DFT results

TiSe₂, nanosheet, under an in-plane biaxial strain of +1.5%; DFT-r2SCAN (remark: doubtful); work function 5.44 eV
SnTaS₄, nanosheet, uniaxially strained in-plane by -1.5%, normal to a shortest lattice vector; DFT-PBEsol; work function 5.45 eV
SnTaTe₄, nanosheet, under an in-plane biaxial strain of +3%; DFT-PBE; work function 5.23 eV
SnVSe₄, nanosheet, uniaxially strained in-plane by -1%, normal to a shortest lattice vector; WC; work function 5.61 eV
VTaPdS₆, nanosheet; DFT (LDA); work function 5.48 eV
HfWTe₄, nanosheet; DFT-HSE06; work function 5.41 eV
MgC₁₂, nanosheet, with the lattice vectors of CdC₁₂; rev-vdW-DF2 (remark: doubtful); work function 4.35 eV
MoCoS₂Se₂, nanosheet; DFT-HSE06 (remark: doubtful: this k-mesh is coarse for a metal); work function 5.32 eV